Simulation summary

## Ce₃AgGeS₇ in P6₃, absolute temperature 300 K
r2SCAN results
lattice thermal conductivity (a): 1.4 W/(m K)
lattice thermal conductivity (b): 1.4 W/(m K)
lattice thermal conductivity (c): 2.8 W/(m K)

## LaMnO₄ in P2₁/c, absolute temperature 300 K
r2SCAN+U results
lattice thermal conductivity (a): 2.5 W/(m K)
lattice thermal conductivity (b): 1.9 W/(m K)
lattice thermal conductivity (c): 2.2 W/(m K)

## BaBiO(BO₃) in Pnma, absolute temperature 300 K
r2SCAN results
lattice thermal conductivity (a): 1.4 W/(m K)
lattice thermal conductivity (b): 4.3 W/(m K)
lattice thermal conductivity (c): 1.6 W/(m K)

## LiGaGe-type lithium zinc antimonide, absolute temperature 300 K
r2SCAN results
lattice thermal conductivity (a): 2.0 W/(m K)
lattice thermal conductivity (b): 2.0 W/(m K)
lattice thermal conductivity (c): 2.4 W/(m K)

## V₄Co₅Sb₅ in I4̄, absolute temperature 300 K
r2SCAN results
lattice thermal conductivity (a): 12 W/(m K)
lattice thermal conductivity (b): 12 W/(m K)
lattice thermal conductivity (c): 14 W/(m K)

## CaNi₂O₄ in P2/c, absolute temperature 600 K
r2SCAN+U results
lattice thermal conductivity (a): 3.3 W/(m K)
lattice thermal conductivity (b): 5.0 W/(m K)
lattice thermal conductivity (c): 3.0 W/(m K)

## K2PrCl5 in Pnma, at 300 K
r2SCAN+rVV10 results
lattice thermal conductivity (a): 0.71 W/(m K)
lattice thermal conductivity (b): 0.99 W/(m K)
lattice thermal conductivity (c): 0.72 W/(m K)

## ThCu2P2 in P-3m1, at 300 K
r2SCAN results
lattice thermal conductivity: 9.0 W/(m K)
isotopically pure lattice thermal conductivity: 9.1 W/(m K)
lattice thermal conductivity in 100 nm grains: 6.0 W/(m K)
lattice thermal diffusivity: 4.2 mm²/s
isochoric heat capacity: 2.12 MJ/(m³ K)
heat capacity weighted anharmonic linewidth percent of frequency: 0.86